compound  space group  method  lowest optical phonon at the zone centre (negative if imaginary) [cm⁻¹]
Ti₃Te₅Se  R3  r2SCAN+rVV10  88.59